Crystal & System & Functional & Breaking Al-C bond distance at the TS [angstrom] & Magnitude of the TS imaginary frequency with the slab atoms held fixed [cm⁻¹] & net atomic Bader charges summed over the adsorbate in the transition state [e] & E_ZPE(TS) − E_ZPE(IS) [eV] \\
\hline
reaction Al(Me-amd)(C2H5)* → Al(Me-amd)* + C2H5* on Al-terminated RuAl(100) & Me-amd: N,N'-dimethylacetamidinate & rev-vdW-DF2 & 3.62 & 187 & -1.18 & -0.05 \\
reaction Al(N(CH3)2)(CH3)* → Al(N(CH3)2)* + CH3* on Al/Sc-terminated Al3Sc(111) & - & rev-vdW-DF2 & 2.43 & 100 & -0.79 & -0.05 \\
Al(C2H5)3I* → Al(C2H5)2I* + C2H5* on Al-terminated γ-TiAl(110) & - & rev-vdW-DF2 & 3.64 & 27 & -0.79 & 0.00 \\
splitting of Al(CH2CHCH2)(CH3)* into Al(CH2CHCH2)* + CH3* on the mixed aluminum/nickel-terminated NiAl(110) surface & - & rev-vdW-DF2 & 2.99 & 70 & 0.19 & -0.03 \\